Task: estimate the harmonic transition-state theory on RPBE//rev-vdW-DF2 result for the reaction Pt(CH3)3(Cp)* → Pt(CH3)2(Cp)* + CH3* on Si-terminated PtSi(011) (axes b < a < c) precovered with 2.5 H per nm² (1.58 nm² cell) (remark: only an estimate, as no saddle converged; may be too fast, as any rise to the separated fragments isn't counted; the reactant is unbound in this method, so this means little).
Answer: lg(k<sub>fwd</sub>/s⁻¹) at 200 °C 6.8, lg(k<sub>fwd</sub>/s⁻¹) at 300 °C 7.9 and lg(k<sub>fwd</sub>/s⁻¹) at 400 °C 8.7

Q: What does DFT-r2SCAN give for a Ge dangling bond (backed by two Si and one Ge) with N in place of the Ge near the interface of SiO2 on relaxed Si0.5Ge0.5(001) (0.9 Å into the Si0.5Ge0.5 from interface 1) (remark: one site in one model; not checked against measurements)?
A: The passivation reaction energy (negative if exothermic) exchanging atoms with N2 molecules and Ge (Fermi level at mid-gap of Si0.5Ge0.5) is -0.36 eV.

Q: What does HSE06-D3//r²SCAN+rVV10 give for acetic acid adsorbed on AlN(0001), with three F for every four top Al atoms (coverage 1.00 per nm², intact) (remark: not checked against measurements; the slab has an unscreened polarization field; a bond of the surface opens)?
A: The adsorbate binding energy E<sub>b</sub> (more negative = stronger binding) is -3.06 eV.

Task: estimate the PBEsol on r²SCAN geometries result for V on Ta's site in amorphous Ta50Si20N30 (mean over sites) (remark: not checked against measurements; a learned potential made the glass; sites were chosen for an easy hop of the host's atom).
Answer: binding energy to a neighboring Ta vacancy (positive = attractive) -0.25 eV, E<sub>m</sub> into a neighbouring V_Ta 1.36 eV and activation energy of the vacancy hop relative to that of Ta itself (difference in barriers minus vacancy binding) -0.23 eV

Q: What does ωB97M-V without VV10//ωB97X-D3(BJ) give for gaseous Hf(OMe)4(NMe3) (name: tetramethoxo(trimethylamine)hafnium)?
A: The molecular dipole moment is 1.31 D.

Task: estimate the DFT-r2SCAN result for vacancy-compensated Sc-doped rocksalt Zn<sub>0.67</sub>Mg<sub>0.33</sub>O (Sc on 12.5% and vacancies on 6.25% of all cation sites) (stress-free, one quasi-random Zn23Mg16Sc6O48 cell) (remark: the same calculation in r2SCAN+rVV10 missed its lab check).
Answer: energy referenced to the wurtzite polymorph -96.2 meV per formula unit

Q: What does DFT-r2SCAN give for the 13 O atoms (those within 4 Å of the defect) at interstitial H (charge -1; as H on metal; nearest metals Zn at 1.7 Å, Zn at 1.8 Å, In at 2.9 Å, Zn at 3.0 Å and Zn at 3.2 Å) in amorphous In-Zn oxide (In:Zn = 1:2) (remark: not checked against measurements; a learned potential made the glass; usually not the lowest form at this charge; without the cell's charged background, about 0.2 eV higher per unit of positive charge)?
A: The mean O 1s binding energy shift in the initial-state approximation, relative to the same atoms without the defect is -0.17 eV.

Task: estimate the DFT-r2SCAN result for a defect pair of F replacing O and Sc replacing Hf (F<sub>O</sub>–Sc<sub>Hf</sub>) in HfO<sub>2</sub> (hafnia) (Pca2<sub>1</sub>) (in its lowest form at each charge) (remark: not checked against measurements).
Answer: algebraically smallest eigenvalue of P<sub>ij</sub>, the elastic dipole tensor, in the 0 charge state (positive if the crystal expands) -1.9 eV, P<sub>2</sub> (q = 0), elastic dipole tensor eigenvalue with P<sub>1</sub> ≤ P<sub>2</sub> ≤ P<sub>3</sub> (positive for expansion) 1.0 eV and highest principal component of the elastic dipole tensor, P<sub>max</sub> (charge state 0, positive for expansion of the host) 2.5 eV

Task: estimate the DFT-PBEsol result for Pd segregated at the Σ3 (112)[1-10] symmetric tilt grain boundary in fcc Rh (one solute atom per 0.71 nm²) (remark: the same calculation in r2SCAN missed its lab check).
Answer: solute segregation energy to the lowest-energy site from a substitutional site in bulk Rh (negative if bound) -0.18 eV

Q: What does RPBE//rev-vdW-DF2 give for the elementary step cyclo[C(CH<sub>3</sub>)(SiI<sub>3</sub>)CHCHCHCH]* → cyclo[C(CH<sub>3</sub>)(SiI<sub>2</sub>)CHCHCHCH]* + I* on ZrSi<sub>2</sub>(021) with Si termination (lattice setting c < a < b)?
A: The transition-state energy referenced to the vapor-phase reactant is 0.92 eV.

Q: What does r²SCAN + one-dimensional multiphonon theory with HSE06 coupling give for Pt replacing Si (Pt<sub>Si</sub>) in 3C-silicon carbide (F-43m) (net spin 0 μB at charge +2 and 1 μB at charge +1) (remark: the same atoms are lower as another defect; the carrier changes its orbital on the way; from an extrapolated curve; other routes probably dominate; such values missed their lab check badly, and real capture can be far faster)?
A: The direct multiphonon electron capture cross-section at 300 K, charge state +2 is 7.1e-19 cm².

Task: estimate the r²SCAN+rVV10 result for the band of the antisymmetric C-H stretch of CH3 bonded to Al (2 modes per cell) at the reacting site after the step O-H* + O-AlMe2* → (O)2AlMe* + CH4 (earlier: AlMe3 monomer binds at O-H and loses Me as CH4) on amorphous InGaZnO4 with 6.9 OH per nm² (1.2 nm² cell) (remark: one small patch, and a learned potential made the glass; the product may have lower forms).
Answer: ⟨d⟩ of the stretching bonds 1.095 angstrom